Computed values

formula & symmetry & system & measured & method & remark & result \\
\hline
AlCuAgMn & F$\bar{4}$3m, cubic & -2% biaxial strain in the (001) plane & - & LDA & - & orbital magnetic moment of the most magnetic element 0.009 Bohr magnetons \\
Al$_2$Ga$_2$NSb$_3$ & P3m1, trigonal & - & - & r2SCAN & - & D$_{calc}$ 4.912 g/cm^3; ⟨d$_{NN}$⟩ 2.392 Å; a-axis lattice constant 4.074 Å; lattice parameter c 13.47 Å; average nearest-neighbor distance at the 4-coordinate Sb site 2.601 Å \\
Zn$_4$Pt$_5$Co & P4/mmm, tetragonal & - & - & PBEsol & - & mean density of states in a window of roughly ±0.2 eV centred on E$_F$ 0.446 states/eV per atom; spin polarisation near the Fermi level -41.25 %; largest local spin magnetic moment μ$_{spin}$ 1.952 Bohr magnetons; E$_{MCA}$ (positive: easy axis, negative: easy plane) -0.193 meV per atom; MCA energy density (+ easy axis, − easy plane) -2.245 MJ/m³; orbital magnetic moment of the most magnetic element 0.076 Bohr magnetons \\
cubic Laves phase Ir$_2$U & - & - & - & PET-OMat-S (machine-learned potential) & - & lowest optical phonon frequency at Γ (imaginary shown as negative) 16.70 cm⁻¹ \\
C15 Fe$_2$Zr & - & -1% biaxial strain in the (001) plane & unstrained Fe2Zr (MgCu2 type, Fd-3m): saturation moment per atom = 1.03 μB & PBEsol & - & magnetic moment per atom 0.95 μB per atom \\
Fe2CoPt2Ni3 & Pmmm & at 8 GPa & - & revTPSS & - & magnetic moment per atom 1.32 μB per atom \\
CdAg$_2$SiS$_2$Se$_2$ & C2, monoclinic & +1.6% biaxial strain in the (001) plane, other dimensions held & - & PBEsol & - & strong optical absorption onset E$_{onset}$ at 10 μm⁻¹ 2.179 eV; reflectivity at 589 nm 27.47 %; n(589 nm) 3.141; absorption index k at 589 nm 0.419; n(193 nm) 2.119; absorption index k at 193 nm 1.778 \\
CuTa2O6 & P42/mnm & - & - & PBEsol+DMFT & - & largest long-lived d-shell local moment in the paramagnetic state 0.914 Bohr magnetons; maximum short-time (τ = 0) d-shell moment 0.969 Bohr magnetons \\
Mo$_2$NbO$_8$ & C2/m, monoclinic & - & - & MACE-MPA-0 (machine-learned potential) & - & atomic volume 16.6 Å³ per atom \\
GeH$_3$Br & Cmc2$_1$, orthorhombic & - & - & r2SCAN-L & doubtful & hole effective mass (harmonic mean over directions) 1.586 m_0 \\
SrAsH & R3m, rhombohedral & -0.75% biaxial strain in the (0001) plane & - & PBEsol+D3 & - & electron band mass 0.34 m_0 \\
Sc$_2$Cs$_2$As$_2$O & I4/mmm, tetragonal & - & - & SevenNet-0 (machine-learned potential) & doubtful: it includes the strain energy of another functional's geometry & enthalpy of formation -1.50 eV per atom \\
GaNbZr & I4/mmm, tetragonal & +2% uniaxial strain along [110] & - & PBEsol & - & calculated bandgap 0.00 eV \\
NiTiGe & P4/nmm, tetragonal & - & - & PBEsol & - & mean density of states in a window of roughly ±0.2 eV centred on E$_F$ 0.494 states/eV per atom \\
TiWMn4 & F-43m & - & - & MACE-MPA-0 (machine-learned potential) & - & enthalpy of formation -0.21 eV per atom \\
Ni$_2$ZrAs$_2$ & I4/mmm, tetragonal & - & - & LDA & - & calculated bandgap 0.00 eV \\